We ran hybrid DFT (HSE06) on Mo on the In site in bixbyite indium(III) oxide in Ia3̄, cubic (charge +2, spin 1/2, on the In site with 6 O at a mean 2.19 Å, about C2 symmetry, nucleus: In with 6 O at 2.10 to 2.44 Å, 3.44 Å from the atom with the most spin, mean of 2 alike) and found that its CQ(¹¹⁵In) is -91.5 MHz, its electric field gradient asymmetry parameter is 0.73, its integrated spin magnetization in the atom's Voronoi volume is 0.001 electrons and its Ns↑ − Ns↓ in the atom's PAW sphere is 0.001 electrons.
We ran DD-PBE0 on HSE06 geometries on Os on the Ga site in InGaZnO₄ (IGZO) in P2/m, monoclinic (Ga and Zn ordered in rows, charge 0, spin 3/2, about Cs symmetry, nucleus: In with 6 O at 2.14 to 2.24 Å, 3.63 Å from the atom with the most spin, mean of 2 alike) and found that its CQ(¹¹⁵In) is 167 MHz and its integrated spin magnetization in the atom's Voronoi volume is 0.003 electrons.